Computed values

Compound; Space group; Case; Theory; ΔH_f [eV atom⁻¹]; measured
rhombohedral Na3AlF6; R-3; no spin; r²SCAN; -3.39; Na3AlF6 (P21/c): formation enthalpy -3301.2 kJ/mol
hexagonal KNbTeS; P6_3mc; -; r²SCAN; -1.04; -
rhombohedral ordered Rb0.5K0.5IO3; R3; -; r²SCAN; -1.00; -
tetragonal ZnSb2; P4_2/ncm; -; r²SCAN+rVV10; 0.07; -
tetragonal LiBH4; I-4; -; r²SCAN; -0.35; LiBH4 (Pnma): formation enthalpy -190.8 kJ/mol (298 K)
hexagonal RbAuC4; P6/mmm; -; GGA-PBE; -0.12; -
tetragonal AuI2Br; P4_12_12; -; r²SCAN+rVV10; -0.08; -
rhombohedral Sr3YS4; R-3m; -; r²SCAN; -2.39; -